Calculated properties

Task: estimate the PBEsol result for Mn diffusion along the Σ17 (410)[001] symmetric tilt grain boundary in fcc Cu (remark: the same calculation in r2SCAN missed its lab check; may depend on the cell's width).
Answer: migration barrier of the Mn interstitial or interstitialcy (along [001]) 0.79 eV and migration barrier of the Mn interstitial or interstitialcy (along [1-40]) 1.81 eV